Calculated properties

Q: What does LDA give for a neutral F interstitial in ZrGeO4 [P4/nbm] (24-atom cell) (remark: doubtful)?
A: The cell spin magnetic moment is 0.437 μ_B and the largest single-site spin moment (m_max) is 0.027 μ_B.